When SrRh2As2 (I4/mmm) (+1.2% uniaxial strain along [001]) is calculated with GGA-PBEsol, the cell volume per atom is 19.4 Å3/atom.
We ran B3LYP on AlBP2 (P-4m2, tetragonal) (+1% biaxial (001) strain at constant perpendicular cell length) and found that its computed Eg (direct) is 2.268 eV.
We ran GGA-PBEsol on the Mg-Mo-Pt compound MgMo2Pt3 (P4/mmm, tetragonal) (remark: without LO-TO splitting) and found that its maximum zone-center phonon frequency (no LO-TO splitting) is 289 cm-1.
We ran r²SCAN+rVV10 on the barium silver titanium fluoride BaAg2TiF8 (P2/m, monoclinic) (-1.5% (100) biaxial strain) and found that its cell volume per atom is 14.9 Å3/atom.